First-principles data

MnInGe (space group I4mm) | DFT (PBEsol) | cell volume per atom 16.4 Å³/atom